DFT results

compound, symmetry, case, method, result, experimental value
Zn3Ir4Si, I4/mmm, -, PET-MAD-S 1.6 (machine-learned potential), "elastic constant C44 105.4 GPa; Hill-averaged Poisson ratio 0.299; speed of sound (longitudinal, polycrystalline) 4.845 km/s; S-wave velocity of the polycrystalline material 2.593 km/s; Debye temperature from elastic constants 364.2 K", -
CdPb3Se4, I4/mmm, -, PBEsol, "elastic constant C44 16.63 GPa; Hill-averaged Poisson ratio 0.286; speed of sound (longitudinal, polycrystalline) 3.392 km/s; S-wave velocity of the polycrystalline material 1.857 km/s; Debye temperature from elastic constants 205.5 K", -
Y4CGa2, I4/mmm, -, r2SCAN, "elastic constant C44 17.71 GPa; Hill-averaged Poisson ratio 0.300; speed of sound (longitudinal, polycrystalline) 4.728 km/s; S-wave velocity of the polycrystalline material 2.526 km/s; Debye temperature from elastic constants 290.9 K", -
Hg3Mg3Se5Te, P3m1, lattice parameters set to Cd3Hg3Se5Te values, SG4, "elastic constant C44 12.28 GPa; Hill-averaged Poisson ratio 0.341; speed of sound (longitudinal, polycrystalline) 3.213 km/s; S-wave velocity of the polycrystalline material 1.580 km/s; Debye temperature from elastic constants 170.8 K", -
RuCr3V2, R-3m, -, MACE-MPA-0 (machine-learned potential), "elastic constant C44 77.55 GPa; Hill-averaged Poisson ratio 0.335; speed of sound (longitudinal, polycrystalline) 6.071 km/s; S-wave velocity of the polycrystalline material 3.022 km/s; Debye temperature from elastic constants 430.1 K", -
SnAuAg, F-43m, -, PBEsol, "elastic constant C44 10.19 GPa; Hill-averaged Poisson ratio 0.461; speed of sound (longitudinal, polycrystalline) 3.037 km/s; S-wave velocity of the polycrystalline material 0.814 km/s; Debye temperature from elastic constants 99.03 K", -
MgHgPt3Si, R3m, -, PET-OMAD-S (machine-learned potential), "elastic constant C44 44.00 GPa; Hill-averaged Poisson ratio 0.337; speed of sound (longitudinal, polycrystalline) 4.189 km/s; S-wave velocity of the polycrystalline material 2.079 km/s; Debye temperature from elastic constants 274.6 K", -
NiLaO2, R-3m, -, MACE-MPA-0 (machine-learned potential), "elastic constant C44 37.74 GPa; Hill-averaged Poisson ratio 0.339; speed of sound (longitudinal, polycrystalline) 5.763 km/s; S-wave velocity of the polycrystalline material 2.845 km/s; Debye temperature from elastic constants 357.1 K", -
Al7Hg2Y3, R-3m, -, PET-MAD-S 1.6 (machine-learned potential), "elastic constant C44 24.57 GPa; Hill-averaged Poisson ratio 0.321; speed of sound (longitudinal, polycrystalline) 4.583 km/s; S-wave velocity of the polycrystalline material 2.351 km/s; Debye temperature from elastic constants 288.2 K", -
Al4Ni5Ta, P4/mmm, -, MACE-MPA-0 (machine-learned potential), "elastic constant C44 112.3 GPa; Hill-averaged Poisson ratio 0.318; speed of sound (longitudinal, polycrystalline) 5.930 km/s; S-wave velocity of the polycrystalline material 3.063 km/s; Debye temperature from elastic constants 440.7 K", -
TiCu2N2, P-3m1, -, SevenNet-0 (machine-learned potential), "elastic constant C44 44.58 GPa; Hill-averaged Poisson ratio 0.352; speed of sound (longitudinal, polycrystalline) 5.862 km/s; S-wave velocity of the polycrystalline material 2.800 km/s; Debye temperature from elastic constants 429.4 K", -
FeTi4, I4/m, -, EAM (force field), "elastic constant C44 81.14 GPa; Hill-averaged Poisson ratio 0.393; speed of sound (longitudinal, polycrystalline) 5.508 km/s; S-wave velocity of the polycrystalline material 2.313 km/s; Debye temperature from elastic constants 308.0 K", -
MgAl2TiO6, P-3m1, -, SevenNet-0 (machine-learned potential), elastic constant C44 11.94 GPa; Hill-averaged Poisson ratio 0.244, -
WZr3Ta4, P4/mmm, -, PET-OMAD-S (machine-learned potential), "elastic constant C44 34.82 GPa; Hill-averaged Poisson ratio 0.403; speed of sound (longitudinal, polycrystalline) 3.593 km/s; S-wave velocity of the polycrystalline material 1.446 km/s; Debye temperature from elastic constants 183.3 K", -
Al4Ga2InN7, R3m, -, PET-MAD-S 1.6 (machine-learned potential), "elastic constant C44 87.40 GPa; Hill-averaged Poisson ratio 0.260; H_V (empirical estimate) 16.08 GPa; speed of sound (longitudinal, polycrystalline) 8.281 km/s; S-wave velocity of the polycrystalline material 4.715 km/s; Debye temperature from elastic constants 693.3 K", -
Au6PdMg, I4/mmm, -, PET-OMat-S (machine-learned potential), "elastic constant C44 24.25 GPa; Hill-averaged Poisson ratio 0.416; speed of sound (longitudinal, polycrystalline) 3.131 km/s; S-wave velocity of the polycrystalline material 1.189 km/s; Debye temperature from elastic constants 154.8 K", -
ScAgCd2, Fm-3m, -, PBEsol, elastic constant C44 63.11 GPa; Hill-averaged Poisson ratio 0.353, -
Al3AgFe2, P4/mmm, -, MACE-MPA-0 (machine-learned potential), "elastic constant C44 79.27 GPa; Hill-averaged Poisson ratio 0.297; speed of sound (longitudinal, polycrystalline) 5.839 km/s; S-wave velocity of the polycrystalline material 3.135 km/s; Debye temperature from elastic constants 442.4 K", -
germanium disulfide, P3121, -, PET-MAD-S 1.6 (machine-learned potential), "elastic constant C44 21.44 GPa; Hill-averaged Poisson ratio 0.313; speed of sound (longitudinal, polycrystalline) 3.908 km/s; S-wave velocity of the polycrystalline material 2.038 km/s; Debye temperature from elastic constants 237.4 K", GeS2 (amorphous): Debye temperature 170 K (low-temperature limit)
PdLaAs, I41md, -, PBEsol, "elastic constant C44 32.28 GPa; Hill-averaged Poisson ratio 0.344; speed of sound (longitudinal, polycrystalline) 4.374 km/s; S-wave velocity of the polycrystalline material 2.134 km/s; Debye temperature from elastic constants 254.6 K", -
Y2La2Ge2O, I4/mmm, -, SevenNet-0 (machine-learned potential), "elastic constant C44 10.62 GPa; Hill-averaged Poisson ratio 0.382; speed of sound (longitudinal, polycrystalline) 4.114 km/s; S-wave velocity of the polycrystalline material 1.797 km/s; Debye temperature from elastic constants 207.3 K", -
RhYLiSb, F-43m, -, AM05, "elastic constant C44 69.45 GPa; Hill-averaged Poisson ratio 0.273; speed of sound (longitudinal, polycrystalline) 4.912 km/s; S-wave velocity of the polycrystalline material 2.745 km/s; Debye temperature from elastic constants 349.2 K", -
Ni7Co, P-6m2, -, PBEsol, "elastic constant C44 70.04 GPa; Hill-averaged Poisson ratio 0.321; speed of sound (longitudinal, polycrystalline) 6.167 km/s; S-wave velocity of the polycrystalline material 3.164 km/s; Debye temperature from elastic constants 483.2 K", -
Ga5NAs3Sb, R3m, -, PET-OMat-S (machine-learned potential), elastic constant C44 28.05 GPa; Hill-averaged Poisson ratio 0.366; H_V (empirical estimate) 2.607 GPa, -